First-principles data

formula, symmetry, functional, net magnetization [μ_B/atom]
Co6In2CN, Fm-3m, HSE12s, 0.88